Simulation summary

[MACE-MPA-0 (machine-learned potential)] tetragonal Ta₂Pb (I4/mmm), biaxially strained by -2.4% in the (110) plane: volume = 19.0 Å³ per atom
[DFT-r2SCAN] orthorhombic ordered AlP₀.₄As₀.₆ (Imm2): energy of formation = -0.67 eV per atom
[DFT-PBEsol] monoclinic SnHfSi₂O₈ (P2/m): bulk modulus = 248 GPa
[DFT-r2SCAN] Cu3Zn (Pmm2): electron-phonon coupling constant λ = 0.190, electrons' mean free path at 300 K = 27.55 nm
[DFT-PBEsol] rhombohedral Cs₂K₂CdP₂ (R3̄m) (remark: doubtful): static permittivity = 8.7
[DSH] rhombohedral ordered Mg₀.₄Cd₀.₆S₀.₂Te₀.₈ (R3m): theoretical smallest direct gap = 2.190 eV
[DFT-PBEsol] triclinic Na₃InI₅Cl (P1): mean electronic relative permittivity = 4.180, long-wavelength refractive index (mean over directions) = 2.044
[DFT-HSE06] rhombohedral ordered In₀.₃₇₅Ga₀.₃₇₅Al₀.₂₅As (R3m): theoretical band gap = 0.82 eV